First-principles data

1. cubic AuAl₂ [Fm3̄m, no. 225], solute Rh atoms, rich limits from the elemental reference phases or the onset of spontaneous vacancy formation, neglecting secondary compound phases: PBEsol on r²SCAN geometries (remark: the same calculation in r2SCAN missed its lab check) Au-rich equilibrium activation enthalpy of diffusion via V_Al, with its most stable site as the zero of energy 3.29 eV, Q (V_Al mechanism, equilibrium, Al-rich, from the most stable site) 6.01 eV